Computed values

PdSe2 in Pa-3, Be substituting for Pd, 1 in 16 by PBEsol+DMFT → long-time d-shell moment in the paramagnet (maximum over sites) 0.094 μB, largest equal-time local magnetic moment of any d shell 0.894 μB
Bi₂F₈Zn in C2/m, no. 12, O(F) center (next to 1 Bi and 1 Zn), 1 in 32 by r2SCAN meta-GGA → calculated energy gap between occupied and unoccupied states 1.904 eV
InSc₂Se in R3̄m, no. 166, Sn(In) center, 1 in 7 by r2SCAN meta-GGA → DOS near EF (about ±0.4 eV) 0.452 states/eV per atom
AlGa₄In₃Sb₈ in Cm, no. 8, Va(Ga)[0] center (site 4 of 4), 48-atom cell, from the pure elements by MACE-MPA-0 (machine-learned potential) → defect formation energy 1.56 eV
HfZrCN in P3m1, (11-20) surface, 4.8 Å film by PET-OMat-S (machine-learned potential) → surface energy 2.46 J/m^2
AlV₃Zr₂ in R3̄m, no. 166, neutral vanadium-on-Al antisite, 24-atom cell by HSE06 hybrid DFT → DOS near EF (about ±0.4 eV) 1.013 states/eV per atom
InPt₅ in Cmmm, no. 65, (010) surface plane, 6.0 Å film by DFT (PBEsol) → calculated electronic band gap 0.00 eV
Cu₃Se₂Tl, slab cut parallel to the (100) plane, about 14 Å thick, with S for the outermost Se by DFT (PBEsol) → average nearest-neighbor distance ⟨dNN⟩ 2.499 Å, out-of-plane distance between the outermost atoms 11.94 Å, distance from a substituent to the closest unsubstituted atom of the slab 2.291 Å
BCrW in Immm, no. 71, (100) surface plane, 6.1 Å film by TASK → calculated electronic band gap 0.00 eV
Br₆PoRb₂ in Fm3̄m, no. 225, Sb(Po) center, 1 in 4 by r2SCAN meta-GGA → unit-cell edge length a 10.93 Å, average nearest-neighbor distance at the 6-coordinate dopant site 2.688 Å, relative variation of the volume per atom -1.017 %
Hf4C2AsTe in P-6m2, Ti substituting for Hf (site 1 of 2), 1 in 16 by DFT (PBEsol) → ΔE_sub 0.29 eV
Au₂Ni in I4/mmm, no. 139, (110) surface plane, 4.0 Å film by PBEsol+SOC → magnetic moment 0.16 Bohr magnetons per atom
AuSbSn in P2₁3, no. 198, S(Sb) center, 1 in 8 by DFT-LDA → DOS near EF (about ±0.4 eV) 0.407 states/eV per atom
La3Bi2Se in P-3m1, (10-10) surface, 3.9 Å film by HSE06 hybrid DFT (remark: doubtful: it includes the strain energy of another functional's geometry) → surface energy 1.15 J/m^2
Co₃Fe₅Ni₂ in C2/m, no. 12 by r2SCAN meta-GGA → atomic volume 11.4 Å³/atom
Pb₆S₆Se₃Sn₄Te in Cm, no. 8 by PET-MAD-S 1.6 (machine-learned potential) → highest Γ-point phonon frequency of the simulation cell 239.9 cm^-1, ΔH_mix relative to Pb₃Sn₂S₃Se₂ (R3m) and Pb₃Sn₂S₃Te₂ (R3m) 3.071 meV/atom
Ga₅P₂Sb₃ in Imm2, no. 44, (100) surface plane, 8.3 Å film by HLE16 → E_vac − E_CBM 4.53 eV
As₂CaGa₂O₇ in R32, no. 155, F(O) center (2-fold site), 1 in 21 by r²SCAN+rVV10 → ΔE_sub 1.38 eV
GeSc₂Te₄ in P1̄, no. 2, (001) surface plane, 12.8 Å film by r²SCAN+SOC (remark: doubtful: it includes the strain energy of another functional's geometry) → surface energy 0.84 J/m^2
TaNi14Ga in P4/mmm, neutral Ni vacancy (site 1 of 5), 32-atom cell, from the pure elements by PET-OMat-S (machine-learned potential) → defect formation energy 1.50 eV
BaNi2Al9 in P6/mmm, Cu substituting for Ni, 1 in 4 by DFT (PBEsol) → DOS near EF (about ±0.4 eV) 0.370 states/eV per atom
O₃PtSr in Cmcm, no. 63 by HSE06 hybrid DFT → calculated electronic band gap 2.78 eV
AlMg₃Sr₄ in P4/mmm, no. 123, Mg(Sr)[0] center (8-fold site), 32-atom cell by DFT-LDA → DOS near EF (about ±0.4 eV) 0.820 states/eV per atom
HfV6P4 in P-6m2, neutral Hf-on-V antisite (4-fold site), 33-atom cell by PBEsol+DMFT → long-time d-shell moment in the paramagnet (maximum over sites) 0.341 μB, largest equal-time local magnetic moment of any d shell 1.862 μB
Mn3Sn2 in R-3m by r2SCAN meta-GGA (remark: not the ground state; doubtful) → enthalpy of formation -0.04 eV/atom
MgPbSe₃Sn in P3m1, no. 156, (112̄0) surface plane, 10.3 Å film by mTASK → E_vac − E_CBM 2.75 eV
Hf2TaS3Se3 in R3 by rVV10 → calculated electronic band gap 0.00 eV
CsInBr3 in P-1, I substituting for Br (site 1 of 3), 1 in 18 by HSE06 hybrid DFT → calculated widest band gap in the vicinity of the Fermi level 3.620 eV, calculated energy gap between occupied and unoccupied states 3.620 eV
LiMgPdSn in F4̄3m, no. 216, (110) surface plane, 9.1 Å film by r2SCAN meta-GGA → surface energy 0.89 J/m^2
As₃Ga₅PSb in R3m, no. 160, (112̄0) surface plane, 4.0 Å film by HSE06 hybrid DFT (remark: doubtful: it includes the strain energy of another functional's geometry) → surface energy 0.48 J/m^2
Ge₄Ta₂Ti₃Zr in Amm2, no. 38 by PET-OMat-S (machine-learned potential) → isotropic shear modulus μ (Hill approximation) 88.76 GPa, Hill Young's modulus EH 221.8 GPa, highest Γ-point phonon frequency of the simulation cell 304.3 cm^-1, ΔH_mix relative to Ti₂TaGe₂ (P4/mbm) and Zr₂TaGe₂ (P4/mbm) 16.37 meV/atom, Hill-averaged Poisson ratio 0.249, vL (polycrystal) 5.521 km s⁻¹
Ge₂Hf₂Pd in P4/mbm, no. 127, (100) surface plane, 6.5 Å film by DFT-LDA → DOS near EF (about ±0.2 eV) 0.494 states/eV per atom